DFT results

r2SCAN with HSE06 band edges run on alpha-TeO2 (space group P41212), Cr on Te's site (remark: less sure for a partly filled d or f shell; the host's gap may be too narrow; this method missed its lab check) finished: ε(−/2−) − Ev = 3.26 eV, Ec − ε(−/2−) = 0.90 eV
PBE0-D3(BJ)//ωB97X-D3(BJ) run on gas-phase dissociative electron attachment e⁻ + AlCl(NMe3) → AlCl⁻ + NMe3 (remark: not checked against measurements) finished: thermochemical threshold at 0 K = 0.39 eV
r2SCAN-D4//ωB97X-D3(BJ) run on gas-phase dissociative ionization e⁻ + ZnEt(nPr) → Zn(nPr)⁺ + C2H5 + 2 e⁻ (remark: not checked against measurements) finished: thermochemical threshold at 0 K = 9.51 eV
PBEsol on r2SCAN+rVV10 geometries run on Ruddlesden-Popper Sr3Ti2O7 supercell (2 f.u.) containing 1 La and 1 Na on the Sr sublattice, lowest arrangement found, stress-free, space group P1, the ideal Ruddlesden-Popper cell's axes a ≤ b (remark: not checked against measurements) finished: mean Born effective charge Z*aa of O = -3.00 e, mean O BEC along b = -3.01 e, avg. O Born effective charge (BEC, cc component) = -2.67 e
detailed balance with unit sticking on rev-vdW-DF2 run on HF on Ni-terminated δ-Ni2Si(100), indexed with b < a < c (remark: this method missed its lab check on binding energies) finished: log₁₀ of the desorption rate coefficient in s⁻¹ at 200 °C = 11.5, log₁₀ of the desorption rate coefficient in s⁻¹ at 300 °C = 11.9, log₁₀ of the desorption rate coefficient in s⁻¹ at 400 °C = 12.2
ωB97M-V/SMD//B3LYP-D4 with no outer waters run on aqueous [Al(C2O4)3]³⁻, octahedral, singlet, ligand bound by 6 carboxyl O; ligand, in any protonation state: oxalate finished: E_HOMO = -9.835 eV, lowest unoccupied molecular orbital (LUMO) energy (state may be diffuse) = 0.960 eV, implicit-solvent free energy of solvation = -1408.5 kJ/mol, magnitude of the dipole moment with the center of mass as origin = 0.04 D
optB88-vdW//rev-vdW-DF2 run on surface reaction CpH(ads) → Cp(ads) + H(ads) on CoSi2(110) with Co/Si termination (remark: the same calculation in rev-vdW-DF2 missed its lab check) finished: energy barrier for the surface reaction from the adsorbed initial state = 0.90 eV, transition-state energy referenced to the vapour-phase reactant = -0.61 eV
r2SCAN on r2SCAN+rVV10 geometries run on clean (-111)-oriented monoclinic HfO2 surface, N atom (bonded to 2 C and Hf, and to Hf of the surface; one of 2 alike) of intact adsorbed Hf(NEtMe)4, 0.76 nm⁻² coverage finished: ground-state QTAIM charge of N = -1.31 e, Bader charge of N with the core hole (hole charge included) = -1.21 e, adsorbate's uptake of Bader electrons in response to core ionisation (overstates the charge transfer) = 0.21, range of initial-state N 1s core-level shifts among like atoms (max − min) = 0.33 eV
r2SCAN+rVV10 run on a-Al2O3 slab with 7.2 surface OH per nm², full inhibitor layer of butanal (bound by butanal → C4H8O*), supercell area 1.11 nm², surface density 4.5 molecules per nm² (remark: this method missed its lab check on layers' densities and losses; one patch of a glass that a learned potential made; the slab has a lower form; this layer may not form) finished: mean reaction energy per molecule = -0.83 eV, adsorption reaction energy of the weakest-bound molecule in the layer (negative = exothermic) = -1.09 eV
r2SCAN+rVV10 run on bare Mo(110), reaction MoO2Cl2 → MoO2Cl2* (between the inhibitors) at a full inhibitor layer of butanal (bound by butanal → C4H7O* + ½ H2; 5.9 per nm²), 1.54 nm² cell (remark: not checked against measurements; other bonds change too) finished: reaction energy to the adsorbed products, relative to the separated reactants = -2.12 eV
PBEsol + transition-state theory with r2SCAN vibrations run on homoepitaxial Cu adatom on fcc Cu(110), unreconstructed (remark: the same calculation in r2SCAN missed its lab check) finished: log10 of the defect diffusion coefficient in cm²/s at 300 °C perpendicular to [-110] = -5.1, log10 of the surface mass-transport diffusion coefficient δD across [-110] in cm³/s at 100 °C = -19.9, log10 of the surface mass-transport diffusion coefficient δD across [-110] in cm³/s at 300 °C = -16.2, log10 of the surface mass-transport diffusion coefficient δD across [-110] in cm³/s at 400 °C = -15.2
DFT-HSE06 run on alpha-quartz SiO2 (space group P3221), Cr incorporated on the Si sublattice, charge -1, spin 3/2, about C2 symmetry, nucleus: O with 1 Si at 1.58 Å and 1 Cr at 1.83 Å, 1.83 Å from the atom with the most spin, mean of 2 alike finished: ¹⁷O A_iso = 1.65 MHz, axial component of the ¹⁷O hyperfine tensor, (A∥ − A_iso)/2 = 1.90 MHz, ¹⁷O quadrupole coupling constant = -4.04 MHz, η = 0.30, Voronoi spin population of the atom = 0.045 electrons, Ns↑ − Ns↓ in the atom's PAW sphere = -0.001 electrons